{"compound": "YSc₄GaN₆", "space_group": "No. 10", "method": "DFT (PBEsol)", "lattice constant a [Å]": 5.517, "lattice constant b [Å]": 3.184, "lattice constant c [Å]": 7.833}
{"compound": "CrBO₃", "space_group": "No. 167", "system": "Fe dopant on a Cr site, 1 of 8 replaced", "method": "DFT (PBEsol)", "lattice constant a [Å]": 4.556, "lattice constant c [Å]": 14.10, "mean distance from the doped site to its 6 nearest neighbours [Å]": 1.944, "change in volume per atom [%]": -1.010}